According to r²SCANh, BaWO4-II has a magnetization M of 0.00 μB/atom. According to HSE06 hybrid DFT, TlY2CuSe4 [Cmcm] has a magnetization M of 0.00 μB/atom. At the DFT-LDA level, TiS [P63/mmc] shows a magnetization M of 0.00 μB/atom. According to OFR2, CoNi4Be [P4/mmm] (remark: the magnetic order is undecided) has a magnetization M of 0.00 μB/atom. At the HSE06 hybrid DFT level, InP3O9 [Cc] shows a magnetization M of 0.00 μB/atom. At the r²SCAN+rVV10 level, BaBiAs2 [C2/m] shows a magnetization M of 0.00 μB/atom. According to r²SCAN+rVV10, CuSbS3 [P21/c] has a magnetization M of 0.00 μB/atom. At the r²SCAN+rVV10 level, Ag2ZnBr2Cl2 [Pmn21] shows a magnetization M of 0.00 μB/atom. At the r²SCAN+rVV10 level, Ba3In2P4 [C2/c] shows a magnetization M of 0.00 μB/atom. At the r2SCAN meta-GGA level, LiBr·H2O [Cmcm] shows a magnetization M of 0.00 μB/atom. According to r²SCANh, CaRh2O4 [Pnma] has a magnetization M of 0.00 μB/atom. According to r²SCAN+rVV10, Cs2HfCl4F2 [C2/m] has a magnetization M of 0.00 μB/atom. According to r2SCAN meta-GGA, SrMgCu10 [Pmmm] has a magnetization M of 0.00 μB/atom. At the r2SCAN meta-GGA level, ScCo2Sn2 [Pmmn] shows a magnetization M of 0.00 μB/atom. At the r²SCAN+rVV10 level, MgSn2Bi2 [Cmc21] shows a magnetization M of 0.00 μB/atom. At the HSE06 hybrid DFT level, Ti2ON2 [P1] shows a magnetization M of 0.00 μB/atom. According to r2SCAN meta-GGA, Ba2La2MgTi3O12 [P1] has a magnetization M of 0.00 μB/atom. According to r2SCAN meta-GGA, YTa2Al4 [I4/mmm] has a magnetization M of 0.00 μB/atom. According to r²SCAN+rVV10, K4Ti2(O2)2F8·H2O [C2/c] has a magnetization M of 0.00 μB/atom. According to r2SCAN meta-GGA, Sc2MoO6 [P42/mnm] has a magnetization M of 0.00 μB/atom. According to HSE06 hybrid DFT, YAgW2O8 [C2/m] has a magnetization M of 0.00 μB/atom. According to r2SCAN meta-GGA, SnSiTe3 [P-31m] has a magnetization M of 0.00 μB/atom. At the r2SCAN meta-GGA level, ZrZnGa2 [P4/mmm] shows a magnetization M of 0.00 μB/atom. At the r²SCAN+rVV10 level, P2Te2O9 [Cc] shows a magnetization M of 0.00 μB/atom. At the r2SCAN meta-GGA level, Mg2IrSn [F-43m] shows a magnetization M of 0.00 μB/atom. At the r2SCAN meta-GGA level, Ca2CuCoN2 [Pmmm] shows a magnetization M of 0.00 μB/atom. According to r2SCAN meta-GGA, K3EuV2O8 [P21/m] (remark: the magnetic order is undecided) has a magnetization M of 0.43 μB/atom. At the r2SCAN meta-GGA level, NaScHfO4 [Pmc21] shows a magnetization M of 0.00 μB/atom. According to r2SCAN meta-GGA, BaSr3O4 [Pm-3m] has a magnetization M of 0.00 μB/atom. At the r2SCAN meta-GGA level, GaTi8N4 [I4/m] shows a magnetization M of 0.00 μB/atom. At the r²SCANh level, Cu2SnSeS2 [Cmc21] shows a magnetization M of 0.00 μB/atom. According to r2SCAN meta-GGA, CuAu-ordered GaAlAs2 [P-4m2] has a magnetization M of 0.00 μB/atom.